Task: estimate the vdW-DF2 result for a neutral native Pd interstitial in Ba6PdAg5 [No. 12] (calculated in a cell of 36 atoms).
Answer: DOS within ~0.4 eV of EF 0.746 states/eV per atom

Q: What does TPSS give for a neutral In vacancy in Mg4In2N [No. 141] (calculated in a cell of 28 atoms)?
A: The DOS within ~0.4 eV of EF is 0.245 states/eV per atom.